{"compound": "tetragonal AlB4N5", "space_group": "I-4m2, tetragonal", "system": "-1.5% biaxial strain in the (100) plane", "method": "GFN1-xTB (tight binding)", "strain-induced change in total energy [meV atom⁻¹]": 7.376, "average in-plane stress (σ_xx + σ_yy)/2 (tensile > 0) [GPa]": -11.73}
{"compound": "tetragonal ordered Ge0.75Sn0.25Se0.5Te0.5", "space_group": "P4mm, tetragonal", "system": "-1.6% uniaxial strain along [110]", "method": "mBEEF", "strain-induced change in total energy [meV atom⁻¹]": 2.091, "σ_uniaxial (tensile > 0) [GPa]": -2.027}
{"compound": "4H-germanium", "system": "+3% uniaxial strain along [0001]", "method": "GFN1-xTB (tight binding)", "strain-induced change in total energy [meV atom⁻¹]": 6.943, "σ_uniaxial (tensile > 0) [GPa]": 2.970}
{"compound": "trigonal Hg3Zn3SSe5", "space_group": "P3m1, trigonal", "system": "+3.6% biaxial strain in the (0001) plane, other dimensions held", "method": "GGA-PBEsol", "strain-induced change in total energy [meV atom⁻¹]": 21.91, "average in-plane stress (σ_xx + σ_yy)/2 (tensile > 0) [GPa]": 3.878}
{"compound": "cinnabar-type mercuric oxide", "system": "+1% uniaxial strain along [11-20]", "method": "rev-vdW-DF2", "strain-induced change in total energy [meV atom⁻¹]": 0.121, "σ_uniaxial (tensile > 0) [GPa]": 0.389}
{"compound": "87R-silicon carbide", "system": "+1.5% uniaxial strain along [1-100], other dimensions held", "method": "Tersoff (force field)", "strain-induced change in total energy [meV atom⁻¹]": 3.460, "σ_uniaxial (tensile > 0) [GPa]": 7.085}
{"compound": "Bi2O2Se", "space_group": "I4/mmm", "system": "+2.25% shear strain between [001] and [100]", "method": "LAK", "strain-induced change in total energy [meV atom⁻¹]": -0.136, "shear stress [GPa]": -0.065}
{"compound": "tetradymite-type Sb2SeTe2", "space_group": "R-3m", "system": "+1.8% shear strain between [1-100] and [0001]", "method": "rev-vdW-DF2", "strain-induced change in total energy [meV atom⁻¹]": 0.735, "shear stress [GPa]": 0.409}
{"compound": "rhombohedral Na3Ag3As2 (sodium silver arsenide)", "space_group": "R-3m, rhombohedral", "system": "+3.6% uniaxial strain along [1-100]", "method": "r²SCAN", "strain-induced change in total energy [meV atom⁻¹]": 2.641, "σ_uniaxial (tensile > 0) [GPa]": 1.057}
{"compound": "monoclinic ordered RuGe0.5Si0.5", "space_group": "P21, monoclinic", "system": "-1.2% biaxial strain in the (010) plane", "method": "r²SCAN", "strain-induced change in total energy [meV atom⁻¹]": 3.543, "average in-plane stress (σ_xx + σ_yy)/2 (tensile > 0) [GPa]": -3.424}
{"compound": "tetragonal YGe2TaO8", "space_group": "I-4m2, tetragonal", "system": "+4.5% uniaxial strain along [001], other dimensions held", "method": "GGA-PBEsol", "strain-induced change in total energy [meV atom⁻¹]": 30.79, "σ_uniaxial (tensile > 0) [GPa]": 17.71}
{"compound": "tetragonal ordered CdS0.8Se0.2", "space_group": "I4/m, tetragonal", "system": "+1% uniaxial strain along [001]", "method": "vdW-DF-C09", "strain-induced change in total energy [meV atom⁻¹]": 0.797, "σ_uniaxial (tensile > 0) [GPa]": 1.243}